According to optB88-vdW, Ti4MoS5Se5 (space group P3m1) has a DOS within ~0.4 eV of EF of 0.408 states/eV per atom.

At the DFT (PBEsol) level, Ag3AuTa4Zr4 (space group I4mm) shows a DOS within ~0.4 eV of EF of 0.828 states/eV per atom, a G_VRH of 55.76 GPa, a Hill Young's modulus EH of 148.8 GPa, a highest Gamma-point phonon wavenumber of the calculated cell of 198.4 1/cm, a mixing energy relative to ZrTaAg and ZrTaAu in the P4/nmm structure of -3.689 meV/atom and a VRH Poisson's ratio of 0.335.

At the DFT (PBEsol) level, C6Ta3TiV2 (space group P3m1) shows a DOS within ~0.4 eV of EF of 0.396 states/eV per atom, a G_VRH of 216.3 GPa, a Hill Young's modulus EH of 529.5 GPa, a second-order elastic constant C11 of 598.9 GPa, a second-order elastic constant C12 of 162.8 GPa and a second-order elastic constant C13 of 200.8 GPa.

According to DFT (r2SCAN), C2Nb2Ta (space group C2/m) has a DOS within ~0.4 eV of EF of 0.372 states/eV per atom.

At the DFT (LDA) level, Mg8Cu2AlZn (space group P422) (-0.5% uniaxial strain along [001]) shows a DOS within ~0.4 eV of EF of 0.368 states/eV per atom.

At the DFT (LDA) level, HfAuAgZn (space group Imm2) shows a DOS within ~0.4 eV of EF of 0.389 states/eV per atom.

At the hybrid DFT (HSE06) level, Al3GeRu4 (space group Im-3m) shows a DOS within ~0.4 eV of EF of 0.461 states/eV per atom.

According to HISS+SOC, NbPd2Al (space group P4/mmm) has a DOS within ~0.4 eV of EF of 0.447 states/eV per atom.

At the hybrid DFT (HSE06) level, ordered Ta0.5Nb0.5Pd2 (space group C2/m) shows a DOS within ~0.4 eV of EF of 0.485 states/eV per atom, a highest Gamma-point phonon wavenumber of the calculated cell of 211.0 1/cm and a mixing energy relative to TaPd2 and NbPd2 in the Immm structure of 1.251 meV/atom.

According to DFT (r2SCAN), Mo3S4Te4Ti (space group P3m1) (-0.5% uniaxial strain along [11-20]) has a DOS within ~0.4 eV of EF of 0.320 states/eV per atom.

According to DFT (LDA), AgHfPd3Zr (space group Imm2) has a DOS within ~0.4 eV of EF of 0.438 states/eV per atom.

According to vdW-DF-cx, CaCo2La2 (space group P2/m) has a DOS within ~0.4 eV of EF of 1.370 states/eV per atom.

According to optB88-vdW, AuHf6Sn (space group Pm-3) has a DOS within ~0.4 eV of EF of 0.842 states/eV per atom.

At the DFT (PBEsol) level, GeTi2 (space group I4/mcm) shows a DOS within ~0.4 eV of EF of 0.660 states/eV per atom and a highest Gamma-point phonon wavenumber of the calculated cell of 349.8 1/cm.

According to BEEF-vdW, HgPb2Sn3Te6 (space group C2/m) has a DOS within ~0.4 eV of EF of 0.317 states/eV per atom.

According to hybrid DFT (HSE06), Ti4AlAg3 (space group I4/mmm) has a DOS within ~0.4 eV of EF of 0.874 states/eV per atom, a highest Gamma-point phonon wavenumber of the calculated cell of 290.6 1/cm and a mixing energy relative to TiAl and TiAg in the P4/mmm structure of 3.160 meV/atom.

According to DFT (PBEsol), CaCdSi (space group Cmcm) has a DOS within ~0.4 eV of EF of 0.227 states/eV per atom and a highest Gamma-point phonon wavenumber of the calculated cell of 304.3 1/cm.

According to PBEsol+SOC, Au2Cr (space group Fmmm) has a DOS within ~0.4 eV of EF of 0.557 states/eV per atom, a largest on-site spin moment of 3.329 Bohr magnetons and a largest absolute orbital contribution to an atom's magnetic moment of 0.005 Bohr magnetons.

According to DFT (PBEsol), Cr2Rh9W (space group P-3m1) has a DOS within ~0.4 eV of EF of 0.900 states/eV per atom, a spin polarization P close to the Fermi level of 34.16 %, a G_VRH of 178.6 GPa, a Hill Young's modulus EH of 443.2 GPa, a second-order elastic constant C11 of 551.1 GPa and a second-order elastic constant C12 of 167.5 GPa.

At the DFT (r2SCAN) level, Au4ScZr3 (space group I4mm) shows a DOS within ~0.4 eV of EF of 0.626 states/eV per atom and a highest Gamma-point phonon wavenumber of the calculated cell of 233.9 1/cm.

According to AM05, AuLiPt4Rh6 (space group I4/mmm) has a DOS within ~0.4 eV of EF of 1.379 states/eV per atom.

According to revTPSS, BaIn2 (space group Imma) (remark: doubtful: the average over energy may be far from the value at the Fermi level itself, and can even change the other way) has a DOS within ~0.4 eV of EF of 0.346 states/eV per atom.

According to DFT (r2SCAN), Co3NiCu8 (space group P-3m1) has a DOS within ~0.4 eV of EF of 0.547 states/eV per atom, a spin polarization P close to the Fermi level of -43.83 %, a highest Gamma-point phonon wavenumber of the calculated cell of 274.2 1/cm, a largest on-site spin moment of 1.932 Bohr magnetons and a mixing energy relative to NiCu2 and CoCu2 in the P-3m1 structure of 3.955 meV/atom.

At the TM level, Pd4Ru2Sc3Zr3 (space group I4/mmm) shows a DOS within ~0.4 eV of EF of 0.687 states/eV per atom.